First-principles data

WSTe [P1] by MACE-MPA-0+D3(BJ) (machine-learned potential) => heat of formation -0.45 eV atom⁻¹